crystal	method	result
Si–NH–Si dimer capped with HS on the left and Br on the right and strained by +0.5%	PBE	ΔE(strain + steric) 0.75 eV per dimer
HS–Si–O–Si–NH₂ dimer under +0.5% strain	PBE	ΔE(strain + steric) 0.06 eV per dimer
F-Si(O)-NH-Si-H surface dimer at ε = +1%	PBE	ΔE(strain + steric) 0.50 eV per dimer; ionization energy (IE) 4.85 eV
Si(O)–Si dimer with Cl bonded to the left atom and SH to the right	PBE	ΔE(strain + steric) 0.94 eV per dimer; ionization energy (IE) 5.30 eV
H–Si(μ-S)Si–CCH surface dimer (strain ε = +1%)	PBE	ΔE(strain + steric) 0.27 eV per dimer; ionization energy (IE) 4.38 eV
Br–Si–O–Si(NH)(O)–Br dimer structure under +2% strain	PBE	ΔE(strain + steric) 0.90 eV per dimer; ionization energy (IE) 5.49 eV
H₃C-Si-O-Si(NH)-H dimer configuration	PBE	ΔE(strain + steric) 1.14 eV per dimer; ionization energy (IE) 4.17 eV
Si(NH)–O–Si(O) dimer terminated by H (left) and OCH₃ (right) at −1% strain	PBE	ΔE(strain + steric) 1.65 eV per dimer; ionization energy (IE) 3.91 eV
HS–Si–Si–OCH3 dimers	PBE	ΔE(strain + steric) 0.07 eV per dimer; ionization energy (IE) 4.28 eV
F–Si(O)–O–Si–H dimers at +1% strain	PBE	ΔE(strain + steric) 0.52 eV per dimer; ionization energy (IE) 5.79 eV
−1% strained surface of HO–Si–CH₂–Si–OCH₃ dimers	PBE	ΔE(strain + steric) 0.22 eV per dimer; ionization energy (IE) 3.89 eV
H2N–Si–CH2–Si–NH2 dimers	PBE	ΔE(strain + steric) 0.60 eV per dimer; ionization energy (IE) 3.35 eV